Formula, Space group, Case, Functional, Remark, Result
orthorhombic Ca1 Ir1 Mg4, Cmcm, -, r2SCAN meta-GGA, -, "plasma frequency anisotropy ω_p,mid/ω_p,max along the principal axes 0.91; solar absorption efficiency of a flat surface 26 %; visible light transmittance of a film 10 nm thick 35 %; plasmonic FOM (−Re ε/Im ε) at 633 nm 1.24; reflectance (633 nm) 74 %; ΔR between polarizations at 633 nm 2 points"
tetragonal B3 Mn5, I4/mcm, -, r2SCAN meta-GGA, -, average volume per atom 9 Å3/atom
Sr2Ho3Se6, C2/m, -, isotropic Eliashberg theory in r2SCAN, -, superconducting critical temperature T_c from the isotropic Eliashberg equations 0.0 K
cubic ordered Ge0.125Si0.875, P-43m, "gap: HSE06, wavelength: 589, thickness: 500", "r2SCAN with independent particles and HSE06's gap, where absorption reaches 1 per μm", 1.92 eV above the gap, photon energy at which the absorption coefficient reaches 1 μm⁻¹ 2.88 eV